1. TiAl₃ (titanium trialuminide) [I4/mmm], argon diffusing interstitially, Ar displacing Al from its lattice site at rest, top saddle point for migration within (001), 4 Al + 2 Ti neighbours, Al host atoms off their ideal sites: r2SCAN partial charge on argon from Bader analysis -0.56 e, Ar Bader volume 16.2 Å³
2. amorphous AlN, one Ar atom, at one cell's bottleneck, in a ring of 6 Al and 6 N atoms, centred 1.68 Å from the nearest atom of the undisturbed glass, closest contact Ar to N 2.36 Å, at the transition state: r2SCAN+rVV10 (remark: a learned potential made the glass; bonds of the glass change; a lower path may be missing) Bader atomic charge Q(Ar) -0.22 e, maximum host-atom displacement 1.42 Å, glass strain energy 2.84 eV, residual strain energy after gas removal 0.04 eV